Al$_{3}$MnSc$_{3}$Si$_{2}$(10$\bar{1}$0) slab (P$\bar{6}$2m), t$_{film}$ = 5.7 Å
functional: HSE06 hybrid DFT
remark: not the ground state
vacuum work function: 3.5 eV

ScCrAs2 (R-3m), (11-20) surface, 5.6 Å film
functional: HSE06 hybrid DFT
vacuum work function: 4.5 eV

MoTaW$_{2}$(110) slab (Fm$\bar{3}$m), t$_{film}$ = 6.7 Å
functional: r2SCAN meta-GGA
vacuum work function: 4.8 eV

Co$_{2}$Ga$_{2}$Y(100) slab (I4/mmm), t$_{film}$ = 8.0 Å
functional: DFT (PBEsol)
vacuum work function: 4.3 eV

Pt, (10$\bar{1}$0)-cut slab, ca. 10 Å thick, outermost platinum exchanged for rhodium
functional: DFT (PBEsol)
vacuum work function: 5.4 eV

AuInYb(10$\bar{1}$0) slab (P$\bar{6}$2m), t$_{film}$ = 13.5 Å
functional: HSE06 hybrid DFT
vacuum work function: 3.2 eV

Pd$_{5}$Pt(010) slab (C2/m), t$_{film}$ = 16.5 Å
functional: HSE06 hybrid DFT
vacuum work function: 5.0 eV

CaAuAl (P4/nmm), (100) surface, 15.0 Å film
functional: HSE06 hybrid DFT
vacuum work function: 3.5 eV

C$_{2}$NZr$_{6}$(001) slab (P4$_{2}$/mnm), t$_{film}$ = 10.0 Å
functional: r2SCAN meta-GGA
vacuum work function: 3.0 eV

Al$_{2}$Ti(10$\bar{1}$0) slab (P6$_{3}$/mmc), t$_{film}$ = 8.8 Å
functional: DFT (PBEsol)
vacuum work function: 4.1 eV

NbNiAs (Pnma), (001) surface, 3.6 Å film
functional: HSE06 hybrid DFT
vacuum work function: 3.8 eV

CoS$_{2}$Ti$_{6}$(10$\bar{1}$0) slab (P$\bar{6}$2m), t$_{film}$ = 17.3 Å
functional: r2SCAN meta-GGA
remark: doubtful
vacuum work function: 3.3 eV

AsLa$_{2}$Pd$_{2}$Si(11$\bar{2}$0) slab (P$\bar{6}$m2), t$_{film}$ = 4.3 Å
functional: r2SCAN+SOC
vacuum work function: 3.6 eV

CaGe$_{2}$IrMn(100) slab (I$\bar{4}$m2), t$_{film}$ = 8.0 Å
functional: HSE06 hybrid DFT
vacuum work function: 3.7 eV

N$_{2}$OZr$_{6}$(001) slab (Pnnm), t$_{film}$ = 19.5 Å
functional: HSE06 hybrid DFT
vacuum work function: 2.9 eV

europium cadmium antimonide (EuCd2Sb2) (P-3m1), (0001)-oriented surface, 14.9 Å film
functional: r2SCAN meta-GGA
vacuum work function: 3.7 eV

CaGaIr$_{2}$Si, (100)-cut slab, film thickness ~8 Å, plane indexed on the ordered lattice, La replacing the outermost Ca atoms
functional: DFT (PBEsol)
vacuum work function: 4.0 eV

SSc$_{3}$Se$_{2}$(001) slab (Immm), t$_{film}$ = 5.7 Å
functional: DFT (PBEsol)
vacuum work function: 3.2 eV

HfMo$_{6}$Ta$_{5}$(001) slab (Immm), t$_{film}$ = 13.6 Å
functional: r2SCAN meta-GGA
vacuum work function: 4.7 eV

Sc2Pd3Al (P-3m1), (10-10) surface, 11.7 Å film
functional: r2SCAN+D3(BJ)
vacuum work function: 3.8 eV

AuPd(100) slab (Pmma), t$_{film}$ = 11.7 Å
functional: DFT (PBEsol)
vacuum work function: 5.4 eV

fluorite NpO$_{2}$(110) slab, t$_{film}$ = 7.5 Å
functional: DFT (PBEsol)
remark: doubtful
vacuum work function: 3.0 eV

Cr$_{4}$Mo$_{3}$(110) slab (I4/mmm), t$_{film}$ = 4.2 Å
functional: HISS
vacuum work function: 4.7 eV

Hf2Si (P-62m), (10-10) surface, 18.8 Å film
functional: r2SCAN+SOC
vacuum work function: 3.9 eV